DFT results

When GaHf₂Sb₃ (space group P-4m2) is calculated with r²SCAN (remark: without LO-TO splitting), the top optical phonon is 194 cm-1.
We ran HISS on AlGe2Sb (space group I-42d) (+1.6% biaxial strain in the (001) plane) and found that its volume is 26.5 Å³/atom.
We ran HSE on CuMoFr₂I₆ (space group Fm-3m) (external pressure of 1 GPa) (remark: not the ground state) and found that its lattice constant a is 11.42 Å, its density is 6.103 g/cm³, its mean distance to the nearest neighbour is 3.067 Å, its shortest distance from Cu to its first shell of neighbours is 2.894 Å, its longest distance from Cu to its first shell of neighbours is 2.894 Å and its change in volume is -4.149 %.
When GaLaAlCa (space group F-43m) is calculated with r²SCAN, the electron-phonon coupling constant λ is 0.670 and the electrons' mean free path at 300 K is 3.819 nm.